First-principles data

In1 Na1 Te2 (space group I4/mcm), (101) slab, 8.1 Å slab / GGA-PBE (remark: doubtful: it includes the strain energy of another functional's geometry) / γ_surf 0.34 J/m²
FeCo3 (space group C2/c), (001) surface, 4.0 Å film / MEAM (force field) / γ_surf 2.00 J/m²
Ag2 Al3 Ni1 (space group P4/mmm), (110) slab, 4.2 Å slab / PET-OMat-S (machine-learned potential) / γ_surf 1.01 J/m²
wurtzite GaP (space group P63mc), (11-20) surface, 11.6 Å film / revPBE / γ_surf 0.55 J/m²; vs measured: GaP (F-43m): surface energy = 0.94 J/m² ((110) face, fracture energy, fracture experiments)
Cr1 Mn1 Nb2 P2 (space group Pmn21), (100) slab, 5.3 Å slab / MACE-MPA-0 (machine-learned potential) / γ_surf 2.10 J/m²
Ir3 V1 (space group Pm-3m), (111) slab, 8.8 Å slab / r²SCAN / γ_surf 2.73 J/m²
HfZrO4 (space group C2/m), (100) surface, 11.8 Å film / GGA-PBEsol (remark: doubtful: it includes the strain energy of another functional's geometry) / γ_surf 1.18 J/m²
CdHgZn3S5 (space group R3m), (11-20) surface, 3.9 Å film / GGA-PBE (remark: doubtful: it includes the strain energy of another functional's geometry) / γ_surf 0.29 J/m²
omega-phase titanium, (0001) slab, 15.8 Å slab / MACE-MPA-0 (machine-learned potential) / γ_surf 2.39 J/m²; vs measured: Ti (P63/mmc): mean surface energy = 1.7 J/m²
rock-salt PbSe (space group Fm-3m), (001) surface, 15.3 Å film / PW91 (remark: doubtful: it includes the strain energy of another functional's geometry) / γ_surf 0.19 J/m²
As1 Ga2 In1 Sb2 (space group P3m1), (11-20) slab, 4.4 Å slab / GGA-PBE / γ_surf 0.29 J/m²
K3SbS4 (potassium thioantimonate) (space group I-43m), (001) slab, 15.3 Å slab / PW91 (remark: doubtful: it includes the strain energy of another functional's geometry) / γ_surf 0.27 J/m²
ordered W0.5Mo0.5Si2 (space group C2/m), (100) slab, 7.8 Å slab / GGA-PBEsol / γ_surf 2.66 J/m²
ordered CdS0.5Te0.5 (space group P3m1), (11-20) slab, 6.5 Å slab / GGA-PBEsol (remark: doubtful: it includes the strain energy of another functional's geometry) / γ_surf 0.26 J/m²
N2 Ta1 W1 (space group P3m1), (11-20) slab, 9.1 Å slab / MACE-MPA-0 (machine-learned potential) / γ_surf 0.99 J/m²
C2 Ta1 Y1 (space group R-3m), (10-10) slab, 4.7 Å slab / DFT-LDA / γ_surf 3.73 J/m²